At the DFT-r2SCAN level, SrZnSb2 (Pnma) shows a mean Sb 3d5/2 core-level shift due to screening of 0.30 eV.